First-principles data

We ran SevenNet-l3i5 (machine-learned potential) on B2 RuTi (space group Pm-3m) and found that its longitudinal acoustic velocity (polycrystalline average) is 6.262 km/s, its transverse elastic wave velocity in the polycrystal is 2.829 km/s and its θ_D from elastic constants is 388.0 K.